Formula; Symmetry; System; Theory; Remark; Effective mass of electrons [m_e]
monoclinic Si8H19AlCl2N2; P21; -; mBJ; doubtful; 3.74
hexagonal KLaO2; P63/mmc; cell parameters taken from KYO2; GGA-PBEsol; -; 0.84
hexagonal Te2Se; P63mc; +3% strain along [0001], no Poisson relaxation; DFT-LDA; -; 0.10
C6H6AlIO2; P-1; -; AK13; doubtful; 6.30
rhombohedral Rb4TlH5; R-3m; -; r2SCAN meta-GGA; -; 0.74
orthorhombic Li2O; Pnma; under 4 GPa; LAK; -; 0.99
orthorhombic CI3F; Pnma; cell parameters taken from CBr3F; r²SCAN+D3(BJ)+SOC; -; 1.00
Mg6TiO8; Fm-3m; +1% uniaxial strain along [001]; MS1; doubtful; 3.06
triclinic GaAlSTeSe; P1; -; GGA-PBEsol; -; 0.26
Na2InBiI6; R3; -1% biaxial strain in the (0001) plane; GLLB-SC; -; 0.81
triclinic C8H7BrO2; P-1; (001) plane strained biaxially by -2%; HSE06+D3(BJ); -; 6.40
Cd6S2Se3Te; Pm; -1.6% uniaxial strain along [001]; PBEsol+D3; -; 0.07
rhombohedral ZnGa2SnO6; R3; -; GGA-PBEsol; -; 0.20
C7H10O5; P21; at 1.5 GPa; GLLB-SC; -; 4.59
cubic CuAlF4; P-43m; under 4 GPa; r2SCAN meta-GGA; -; 0.55
NaAs3O4I2; Amm2; at 2 GPa; GGA-PBEsol; -; 0.26
GaAl4N5; I4/m; -4.5% uniaxial strain along [100], other dimensions held; r2SCAN meta-GGA; -; 0.43
In2Sc3BN6; Pm; -; HSE06 hybrid DFT; doubtful; 0.48
Ba2GeSe4; P21/m; -; r2SCAN meta-GGA; -; 0.43
hexagonal SrPdO3; P63/mmc; -; vdW-DF3-opt1; -; 0.91
Mg2ZnBN3; P63/mmc; -; MN12-L; -; 0.20
monoclinic BiS2; C2/c; -; GGA-PBEsol; -; 0.19
orthorhombic CsMg2Cd2As3; Pmmm; -; v2-sregTM; -; 0.12
rhombohedral RuAgF6; R-3; -1.2% [0001] uniaxial strain; GGA-PBEsol; doubtful; 1.39
rhombohedral LiFeC2O6; R-3; -; HSE06 hybrid DFT; "not the ground state; doubtful"; 2.27
tetragonal PbHfN2; P4/nmm; -; r2SCAN meta-GGA; -; 0.23
rhombohedral CaBiSbB2O7; R3; -; GGA-PBEsol; -; 0.56
trigonal NaInHfF6; P312; -; GLLB-SC; doubtful; 0.93
triclinic C10H14O4Pt; P-1; (001) plane strained biaxially by +0.5%; HSE06 hybrid DFT; -; 2.62
half-Heusler YNiSb; -; (001) plane strained biaxially by -1.6%; GGA-PBEsol; doubtful: the gap is so narrow that the bands may be inverted; 0.78
tetragonal KLiCrO4; I-4; (001) plane strained biaxially by +2%; GGA-PBEsol; -; 4.24
monoclinic ZrSn2PtSe8; P2/m; -; r²SCAN+D3(BJ); -; 0.48